DFT results

[GGA-PBE] NaLaRu2O6 (I-42m), (001) biaxial strain, ε∥ = +1.6%, ε⊥ = 0: magnetic moment per atom = 0.39 μB/atom
[TPSS] Hf2NbCN2 (P-3m1): DOS within ~0.2 eV of EF = 0.305 states/eV per atom
[GGA-PBEsol] Li2SrNb2O7 (I4/mmm), +1.5% biaxial strain in the (001) plane: strain along the (001) plane normal = -1.995 %
[GGA-PBEsol] LaAlO3 (P3m1) (remark: doubtful: the cell is unstable against strain in DFT): elastic constant C11 = 149.5 GPa, elastic constant C12 = 160.5 GPa, elastic constant C13 = 67.94 GPa, elastic constant C33 = 89.90 GPa, elastic constant C44 = 30.13 GPa
[r²SCAN] Ti4Co7Ge3Si3 (R3m), under an applied pressure of 2 GPa: average volume per atom = 12.4 Å³ per atom
[r²SCAN] NbMnB4 (Pmmm) (remark: doubtful: it includes the strain energy of another functional's geometry): formation enthalpy = -0.48 eV/atom
[GGA-PBEsol] layered hexagonal AlN (P63/mmc): relative energy vs. the wurtzite polymorph = 96.14 meV/atom
[MACE-MPA-0 (machine-learned potential)] Sr3Ti2SnO9 (P4/mmm): average volume per atom = 12.8 Å³ per atom